[DFT-PBEsol] a 2-atom Mg cluster on θ-TaN(0001), with a full layer of NH in the places of the next N, lowest heaped or upright form (remark: an idealized termination): minimum Mg–Mg distance within the cluster = 3.08 Å, shortest interatomic distance to N in the surface = 2.05 Å, Bader net charge on the supported cluster (positive = electron-deficient) = 1.21 e, cluster-projected net spin moment, Hirshfeld scheme = 0.4 μB, cluster–support adhesion energy, E_adh (gas-phase cluster fixed in the adsorbed geometry as reference, positive for binding) = 2.14 eV
[r2SCAN+rVV10] 5-atom Mg cluster on a single sheet of h-BN, most favorable lying-down configuration: minimum Mg–Mg distance within the cluster = 3.20 Å, shortest interatomic distance to N in the surface = 3.56 Å, Bader net charge on the supported cluster (positive = electron-deficient) = 0.21 e, cluster-projected net spin moment, Hirshfeld scheme = 0.0 μB, cluster–support adhesion energy, E_adh (gas-phase cluster fixed in the adsorbed geometry as reference, positive for binding) = 0.73 eV